At the r²SCAN+rVV10 level, Rb$_2$Ag$_2$NpS$_4$ (C2/m, no. 12) shows a DOS effective mass m$_d$* of the conduction band of 8.6 mₑ, a N$_C$ (300 K) of 6.3e+20 per cm³, a separation between the lowest conduction band and the next one of the same spin of 0.01 eV, an effective mass (holes) of 1.4 mₑ, a density-of-states mass m$_d$* for holes of 2.7 mₑ and a valence-band effective DOS at 300 K of 1.1e+20 per cm³.
At the r2SCAN level, TlBiCr$_2$O$_8$ (P$\bar{3}$, no. 147) shows an average volume per atom of 17.1 Å³/atom.
According to r2SCAN, the 121Sb Mössbauer spectrum of La$_2$NiPd$_4$Sb$_3$ (P$\bar{4}$m2, no. 115) has an average isomer shift relative to InSb of 1.86 mm/s.
At the r2SCAN level, Y$_2$CuSn (Amm2, no. 38) shows a 5p orbital population per Sn atom (occupied states) of 3.4 and a DOS-weighted average of E − E$_F$ over occupied Sn 5p states of -2.20 eV.
According to r2SCAN, Eu4PdPt3 (Pmm2) has an enthalpy of formation of -0.96 eV per atom.
At the r2SCAN level, Y2PtIn3 (Pmm2) shows an enthalpy of formation of -0.77 eV per atom.
According to r2SCAN, TiTaAl6 (P4/mmm) has a lightness (L*) of 78, a colour parameter a* of -1, a CIE 1976 b* coordinate of -4 and a chroma C* of 4.
At the r2SCAN level, Y(SeO$_4$)Cl (C2/m, no. 12) shows a Se–O nearest-neighbor distance of 1.61 Å, an Y–O nearest-neighbor distance of 2.31 Å and an Y–Cl nearest-neighbor distance of 2.68 Å.
According to r2SCAN, the 197Au Mössbauer spectrum of ScAgAuZn (F$\bar{4}$3m, no. 216) has a gold quadrupole splitting Δ of 0.00 mm/s.
At the r²SCAN+rVV10 level, K$_3$BrF$_2$ (Immm, no. 71) shows a m$_h$* (∥ a) of 0.68 mₑ and a m*$_h$,b of 7.9 mₑ.
At the r²SCAN+U level, Co2V2O7 (P21/c) shows a band gap pressure coefficient of -18.1 meV/GPa, a calculated band gap volume deformation potential of 1.95 eV, a calculated change in the smallest direct energy gap per unit volumetric strain of 1.95 eV, a d ln μ/d ln V of the magnetic moment μ of 0.08 and a bulk modulus −V(∂P/∂V) of 108 GPa.
At the HSE06 level, CsLiFe$_2$Cl$_8$ (C2/m, no. 12) shows a calculated band gap of 3.54 eV.
According to r²SCAN+U, RbCuCrF$_6$ (C2, no. 5) has an enthalpy of formation of -2.70 eV per atom.
At the r2SCAN level, the 119Sn Mössbauer spectrum of ZnSnGe$_2$O$_6$ (C2/c, no. 15) shows a Sn isomer shift relative to CaSnO$_3$ or SnO$_2$ of 3.06 mm/s, a tin quadrupole splitting Δ of 1.91 mm/s, a principal component of the electric field gradient at the tin site of -22.4 ×10²¹ V/m² and an EFG asymmetry (Sn) of 0.45.
According to HSE06, RbGaBiH (P3m1, no. 156) has a calculated smallest valence-to-conduction band separation at the same k-point of 0.36 eV and a calculated band gap including spin-orbit coupling of 0.00 eV.
At the r²SCAN+rVV10 level, C7H5N (Pc) shows an average QTAIM atomic volume of C of 11.9 Å3, an average QTAIM atomic volume of H of 6.3 Å3 and an average QTAIM atomic volume of N of 15.6 Å3.
At the r2SCAN level, Ni$_3$Ga$_2$ (R$\bar{3}$m, no. 166) shows a reflectance at 450 nm of 36 %, a reflectance at 550 nm of 44 %, a reflectance at 633 nm of 54 % and a reflectance at 650 nm of 55 %.
According to r2SCAN, La$_4$PtSn$_8$ (Pmm2, no. 25) has an average volume per atom of 28.7 Å³/atom.
According to r2SCAN, EuMgCdTl (F-43m) has an average partial charge on europium by Bader partitioning of 1.17 e, an average partial charge on magnesium by Bader partitioning of 1.35 e, an average partial charge on cadmium by Bader partitioning of -1.06 e and an average partial charge on thallium by Bader partitioning of -1.46 e.
At the r2SCAN level, RuIr2 (Immm) shows an enthalpy of formation of -0.04 eV per atom.
At the r2SCAN level, Zr12CuAl3 (P4/mmm) shows an average imaginary part of the interband relative permittivity (800–2500 nm) of 52.
According to r2SCAN, ZrMnNiAl$_5$ (I4mm, no. 107) has a spontaneous magnetization of 0.31 T and a spin polarization ratio at the Fermi level of -66 %.
According to r2SCAN, HfRhPdGa (F$\bar{4}$3m, no. 216) has a reflectance at 450 nm of 44 %, a reflectance at 550 nm of 35 %, a reflectance at 633 nm of 34 % and a reflectance at 650 nm of 35 %.
At the r²SCAN+rVV10 level, Cs$_2$CuI$_8$ (P$\bar{1}$, no. 2) shows a total magnetic moment per atom of 0.00 μ_B/atom.